First-principles data

PBEsol+DMFT run on monoclinic strontium vanadium molybdenum oxide (SrV₂MoO₈) (C2/m), -0.75% biaxial strain in the (010) plane finished: largest long-lived d-shell local moment in the paramagnetic state = 1.432 μ_B, largest instantaneous d-shell magnetic moment = 1.975 μ_B